Ba₄SO₃ (#215) | PBEsol | VRH Poisson's ratio: 0.447 | polycrystalline longitudinal sound velocity: 3.404 km/s | transverse elastic wave velocity in the polycrystal: 1.052 km/s | Θ_D (elastic): 116.9 K
EuIn₂ (#74) | r2SCAN | VRH Poisson's ratio: 0.251 | polycrystalline longitudinal sound velocity: 3.183 km/s | transverse elastic wave velocity in the polycrystal: 1.834 km/s | Θ_D (elastic): 199.2 K